Calculated properties

1. Nb₇V (P2/m), +2.4% uniaxial strain along [010]: GFN1-xTB (tight binding) volume 18 Å³/atom
2. CuPt-ordered GaAlAs2 (R3m): HSE06@PBE computed smallest direct gap 1.324 eV